Compound & Space group & Theory & Calculated E$_g$ [eV] \\
\hline
orthorhombic LiSbOS & Pca2$_1$ & HSE06 & 2.09 \\
cubic Fr$_3$ZnF$_6$ & Fm$\bar{3}$m & HSE06 & 0.23 \\
triclinic Ge$_7$Si$_9$ & P1 & r2SCAN & 0.69 \\
monoclinic Na$_2$CuV$_2$O$_4$F$_6$·2H$_2$O & P2$_1$/c & HSE06 & 4.00 \\
monoclinic SrHgBe$_2$F$_8$ & C2/m & HSE06 & 5.59 \\
hexagonal CoNiP & - & HSE06 & 0.00 \\
triclinic C$_8$H$_{14}$O$_4$ & P1 & HSE06 & 6.88 \\
Fe3GaAl & R-3m & HSE06 & 0.00 \\
orthorhombic Ca$_3$Pd$_3$In & Cmcm & r2SCAN & 0.00 \\
orthorhombic BaSrGa$_2$ & Amm2 & r2SCAN & 0.00 \\
monoclinic Sc$_2$VTe$_4$ & Cm & HSE06 & 0.90 \\
Au3In2Sn & Immm & r2SCAN & 0.00 \\